First-principles data

With DFT-LDA, we obtain for a (001)-oriented film of TiSi (about 10 Å thick) a density of states within about 0.2 eV of the Fermi level of 0.864 states/eV per atom.
Calculations on the tetragonal Mn2FeNi(1 1 0) surface (space group P4mm) (3.5 Å film) with GGA-PBEsol yield a density of states within about 0.2 eV of the Fermi level of 0.892 states/eV per atom, a spin polarisation near the Fermi level of -35.40 % and a largest spin moment on one atom of 3.413 μB.
With r²SCAN+SOC, we obtain for the orthorhombic NbW(0 1 0) surface (space group Cmmm) (6.8 Å film) (remark: doubtful) a density of states within about 0.2 eV of the Fermi level of 0.910 states/eV per atom.
Calculations on the cubic Pd(0 0 1) surface (space group Fm-3m) (17.7 Å film) with GGA-PBEsol yield a density of states within about 0.2 eV of the Fermi level of 2.232 states/eV per atom.
Calculations on tetragonal CeFeSi (space group P4/nmm) with GGA-PBE (remark: doubtful) yield a density of states within about 0.2 eV of the Fermi level of 1.391 states/eV per atom and a spin polarisation near the Fermi level of 47.44 %.
Calculations on the (111) surface of AuGa2 (space group Fm-3m) (7.0 Å film) with PBEsol+D3 yield a density of states within about 0.2 eV of the Fermi level of 0.402 states/eV per atom.
With GGA-PBEsol, we obtain for a (110)-oriented film of Rh (about 8 Å thick, with Ni for the outermost Rh) a density of states within about 0.2 eV of the Fermi level of 1.694 states/eV per atom, a spin polarisation near the Fermi level of -10.39 % and a largest spin moment on one atom of 0.716 μB.
With WC, we obtain for the tetragonal FeCo2Ni(1 0 0) surface (space group I-4m2) (3.5 Å film) a density of states within about 0.2 eV of the Fermi level of 1.294 states/eV per atom, a spin polarisation near the Fermi level of -69.78 % and a largest spin moment on one atom of 3.015 μB.
With RPBE, we obtain for a (100)-oriented film of PtZnAl4 (about 9 Å thick, with Tl for the outermost Al) a density of states within about 0.2 eV of the Fermi level of 0.455 states/eV per atom.
With rSCAN, we obtain for a (010)-oriented film of WRe (about 9 Å thick ({110} on the underlying cubic axes), with Ru for the outermost Re) a density of states within about 0.2 eV of the Fermi level of 1.202 states/eV per atom.
With r2SCAN meta-GGA, we obtain for the monoclinic TiIrSi2(0 0 1) surface (space group P21/m) (18.1 Å film) a density of states within about 0.2 eV of the Fermi level of 0.477 states/eV per atom.
With LDA (VWN), we obtain for 1T-VS2 a density of states within about 0.2 eV of the Fermi level of 0.730 states/eV per atom and a mean Fermi velocity of 3.139 10⁵ m/s.
With GGA-PBEsol, we obtain for the face-centered cubic Ag(1 1 1) surface (7.2 Å film) (remark: doubtful) a density of states within about 0.2 eV of the Fermi level of 0.309 states/eV per atom.
With BLYP, we obtain for the tetragonal MoGeSi(1 1 0) surface (space group I4mm) (4.6 Å film) a density of states within about 0.2 eV of the Fermi level of 0.722 states/eV per atom.
Calculations on Ti2NbN3 (space group I4/mmm) with GGA-PBEsol yield a density of states within about 0.2 eV of the Fermi level of 0.434 states/eV per atom.
With GGA-PBEsol, we obtain for the monoclinic Hf4ZrC5(1 0 0) surface (space group C2/m) (14.1 Å film) a density of states within about 0.2 eV of the Fermi level of 0.381 states/eV per atom.
With LDA (VWN), we obtain for trigonal ZrSeTe (space group P3m1) a density of states within about 0.2 eV of the Fermi level of 0.271 states/eV per atom and a mean Fermi velocity of 4.302 10⁵ m/s.
With SCAN, we obtain for 2H-TaS2 (space group P63/mmc) a density of states within about 0.2 eV of the Fermi level of 0.721 states/eV per atom.
With GGA-PBE, we obtain for the tetragonal AgCuSn(0 0 1) surface (space group I4/mmm) (19.2 Å film) a density of states within about 0.2 eV of the Fermi level of 0.328 states/eV per atom.
Calculations on the (100) surface of TaNb3N4 (space group Imm2) (4.4 Å film) with r2SCAN meta-GGA yield a density of states within about 0.2 eV of the Fermi level of 0.634 states/eV per atom.
With PW91, we obtain for a (11-20)-oriented film of CoPdNi (about 8 Å thick, with Fe for the outermost Pd) a density of states within about 0.2 eV of the Fermi level of 1.141 states/eV per atom, a spin polarisation near the Fermi level of -78.11 % and a largest spin moment on one atom of 3.307 μB.
Calculations on the orthorhombic Pd2GeSi(1 0 0) surface (space group Pmn21) (3.4 Å film) with GGA-PBEsol (remark: doubtful) yield a density of states within about 0.2 eV of the Fermi level of 0.290 states/eV per atom.
With DFT-LDA, we obtain for the tetragonal CoPdGeSi(1 1 0) surface (space group P4mm) (7.0 Å film) a density of states within about 0.2 eV of the Fermi level of 0.663 states/eV per atom.
With r2SCAN meta-GGA, we obtain for FeB-type HfSi a density of states within about 0.2 eV of the Fermi level of 0.199 states/eV per atom.
With GGA-PBE, we obtain for the (11-20) surface of SnCd2Se2Te (space group P3m1) (6.3 Å film) a density of states within about 0.2 eV of the Fermi level of 0.283 states/eV per atom.
With rev-vdW-DF2, we obtain for a 2D sheet of monoclinic MoTe2 (space group P21/m) (2 layers) a density of states within about 0.2 eV of the Fermi level of 0.315 states/eV per atom.
Calculations on ε-Ag3Sn with GGA-PBEsol yield a density of states within about 0.2 eV of the Fermi level of 0.277 states/eV per atom.
With GGA-PBEsol, we obtain for the Cu3Au-type HfIr3(1 1 1) surface (6.8 Å film) a density of states within about 0.2 eV of the Fermi level of 1.121 states/eV per atom.
With WC, we obtain for the (110) surface of HfPtBi (space group I4mm) (7.2 Å film) a density of states within about 0.2 eV of the Fermi level of 0.736 states/eV per atom.
Calculations on a (001) film of CuAsS (about 11 Å thick) with PBE+D4 yield a density of states within about 0.2 eV of the Fermi level of 0.422 states/eV per atom.
Calculations on the trigonal MoGeC2(11-20) surface (space group P3m1) (8.0 Å film) with GGA-PBE yield a density of states within about 0.2 eV of the Fermi level of 0.322 states/eV per atom.
With GGA-PBE, we obtain for the (001) surface of IrO2 (space group P42/mnm) (4.7 Å film) a density of states within about 0.2 eV of the Fermi level of 1.058 states/eV per atom.